Simulation summary

With transition-state theory on PBEsol with r2SCAN+rVV10's prefactor, we obtain for Al/Al(111), single adatom at a B-type step with alternating Al and Ag edge atoms (remark: the same calculation in r2SCAN+rVV10 missed its lab check on barriers; the adatom is metastable, as it's lower once it enters or rearranges the surface; the added element's arrangement is assumed) a per-path rate constant for hopping along the foot of the step at 25 °C of 730000 s⁻¹, a per-path rate constant for hopping along the foot of the step at 100 °C of 1.6e+07 s⁻¹, a per-path rate constant for hopping along the foot of the step at 250 °C of 5.6e+08 s⁻¹ and a per-path rate constant for hopping along the foot of the step at 400 °C of 4e+09 s⁻¹.

Calculations on Al(N(CH3)2) adsorbed on Al/Cu-terminated θ-CuAl2(101) with rev-vdW-DF2 (remark: this method missed its lab check) yield a formation energy (reference phases: Al(s), CH₄(g), NH₃(g), H₂(g)) of 0.82 eV.

Calculations on an isolated slab with 6 metal-atom layers built from bulk P42/nmc ZrO₂ in the (101) orientation (planes indexed in a 3.6 Å × 3.6 Å × 5.2 Å cell, no surface passivation, 2 substitutional Nd (Zr site, 2nd cation layer) and 1 vacant O site per 45 Å² cell) with PBEsol on r2SCAN+rVV10 geometries (remark: the same calculation in r2SCAN+rVV10 missed its lab check; the doped film is only metastable with the dopants in the middle; includes a rearrangement of a face with the dopants in the middle) yield an E_seg relative to the middle of the film (negative means favorable) of -0.421 eV per Nd.

With r2SCAN+rVV10, we obtain for an O atom (in CH4GaO; bonded to H and Ga, and to Ga of the surface; accepting an H bond from O) of the adsorbed product of the step O-GaMe2* + H2O → O-GaMe(OH)* + CH4 (earlier: GaMe3 binds at O-H and loses Me as CH4) on hydroxylated β-Ga2O3(010), with 5.8 terminal OH and 5.8 bridging OH per nm² (coverage 0.73 per nm²) (remark: the product may have lower forms) a bond distance R(O–H) of 0.96 Å, a bond distance R(O–Ga) of 1.92 Å, a d(O–Ga_surf) of 2.09 Å, a r(H···A) as hydrogen-bond acceptor from O–H of 1.84 Å and a vertical distance above the highest heavy atom of the adsorbate-free surface of -0.4 Å.

Calculations on gallium on the aluminum sublattice at the Al-core 30° Shockley partial dislocation in AlSb (aluminum antimonide) [F4̄3m, no. 216] (Burgers vector 1/6⟨112⟩, line along ⟨110⟩, glide plane (111), core structure: glide set, with its core atoms paired along the line, one defect per 17.5 Å of line) with r2SCAN yield a shortest interatomic distance to Ga at the core in charge state 0 of 2.55 Å, a Löwdin atomic charge of Ga at the dislocation core (defect charge state 0) of -0.24 e, a distance r from the core center, most stable site, charge state 0 of 0.6 Å and an excess Voronoi cell volume in the defect-free core at its preferred segregation site (charge state 0) of -3.7 %.

With DD-PBE0 on HSE06 geometries, we obtain for W_Zr in monoclinic ZrO₂ (charge 0, spin 1, about C1 symmetry, nucleus: Zr with 7 O at 2.06 to 2.26 Å, 3.45 Å from the atom with the most spin) (remark: hardly checked against measurements for such a metal; the isotropic part is numerically unsure by about 3 MHz; the isotropic part lacks core polarization) an a_iso(⁹¹Zr) of -5.40 MHz.

Calculations on SiH2Cl adsorbed on Si-terminated C54-TiSi2(111) precovered with 1.7 C6H6 per nm² (1.82 nm² cell) with optB88-vdW//rev-vdW-DF2 (remark: the same calculation in rev-vdW-DF2 missed its lab check on clean surfaces) yield a formation energy relative to SiH₄(g), HCl(g) and H₂(g) of -1.58 eV.

With r2SCAN ΔSCF on r2SCAN+rVV10 geometries, we obtain for a Cl atom (bonded to Mo, and to Y of the surface; Cl-Mo 2.42 Å, Cl-surface Y 3.08 Å) of intact adsorbed MoO2Cl2 on clean bixbyite Y₂O₃(111) surface (θ = 0.52 nm⁻²) (remark: not checked against measurements; partly dissociated, with a bond stretched by over 18%; at best metastable, as a reacted form is lower) a Cl 2p3/2 binding energy minus that of Cl bonded to Mo in gaseous MoO₂Cl₂ of -2.32 eV, a Cl 2p3/2 CLS in the initial-state approximation, relative to Cl bonded to Mo in isolated MoO₂Cl₂ molecules of -1.10 eV and a Cl 2p3/2 core-level shift minus its initial-state part, relative to Cl bonded to Mo in gas-phase MoO₂Cl₂ of -1.22 eV.

Calculations on perovskite SrHfO3 with 1 In for Hf and 1 F for O in 8 formula units (lowest arrangement found, stress-free, space group P1, pseudocubic axes a ≤ b ≤ c, single domain at 0 K and fixed strain) with LDA (remark: the same calculation in r2SCAN+rVV10 missed its lab check) yield a smallest principal component of the static permittivity tensor of 22.1, an intermediate principal component of the diagonalized static dielectric tensor of 24.6 and a static relative permittivity εr (maximum principal value) of 27.1.

With r2SCAN+rVV10//rev-vdW-DF2, we obtain for the reaction Ni(NO)* → Ni* + NO* on Ni/Si-terminated NiSi(010) (axes b < a < c) (remark: this method puts whole depositions too far uphill) a ΔE_rxn (species adsorbed separately) of -0.55 eV.

With transition-state theory on PBEsol, we obtain for an isolated Mo adatom on Pt(111) covered with 0.25 ML of S (remark: not checked against measurements; the adatom is metastable, as it's lower once it enters or rearranges the surface; it has partly or wholly broken a bond of the surface; the added element's arrangement is assumed; the prefactor is assumed, and may be tenfold off) a hopping rate per path in the easiest direction at 25 °C of 330 s⁻¹, a hopping rate per path in the easiest direction at 100 °C of 48000 s⁻¹, a hopping rate per path in the easiest direction at 250 °C of 1.5e+07 s⁻¹ and a hopping rate per path in the easiest direction at 400 °C of 3.9e+08 s⁻¹.

With r2SCAN on HSE06 geometries, we obtain for the La_Hf-V_O complex in HfSiO₄ [I4₁/amd, no. 141] (charge 0, spin 1/2, about Cs symmetry, nucleus: La with 7 O at 2.30 to 2.46 Å, part of the defect, 3.57 Å from the atom with the most spin) (remark: this charge is never the stable one; the isotropic part lacks core polarization) an isotropic hyperfine constant a_iso of ¹³⁹La of 133 MHz and an anisotropic ¹³⁹La hyperfine coupling constant b (A∥ = a + 2b) of 31.0 MHz.